Computed values

We ran HSEsol on the magnesium aluminum selenide MgAl2Se4 (space group P3m1, #156) and found that its calculated VBM–CBM gap is 1.20 eV.

When Na3AuO2 (space group Ibam) is calculated with HSE06, the calculated VBM–CBM gap is 2.44 eV.

When the cobalt aluminum silicide Co3Al3Si4 (space group Im-3m, #229) is calculated with r2SCAN, the calculated VBM–CBM gap is 0.00 eV.

We ran HSE06 on TlLuSCl2 (space group Pnma) and found that its calculated VBM–CBM gap is 3.56 eV.

We ran HSE06 on the thallium niobium fluoride TlNbF6 (space group R-3, #148) and found that its calculated VBM–CBM gap is 5.28 eV.

When the rubidium palladium selenide Rb2Pd3Se4 (space group Fmmm, #69) is calculated with HSE06, the calculated VBM–CBM gap is 1.62 eV.

When the lutetium tungsten nitride LuWN3 (space group Pmc2_1, #26) is calculated with HSE06, the calculated VBM–CBM gap is 2.04 eV.

We ran rev-vdW-DF2 on HgO (space group P42/ncm) and found that its calculated VBM–CBM gap is 1.27 eV. Measurements on HgO (Pnma) find a band gap of 2.21 eV (300 K).

We ran PBE on the Ti-Co-Al compound Ti3CoAl8 (space group C2/m, #12) and found that its calculated VBM–CBM gap is 0.00 eV.

We ran r2SCAN0 on Cs2F6NeSi (space group Fm-3m, #225) and found that its calculated VBM–CBM gap is 10.91 eV.

When Li3O10Si2V2 (space group Cm, #8) is calculated with r2SCAN+U, the calculated VBM–CBM gap is 0.50 eV.

We ran HSEsol on Cs2AgTaS4 (space group C2) and found that its calculated VBM–CBM gap is 3.39 eV.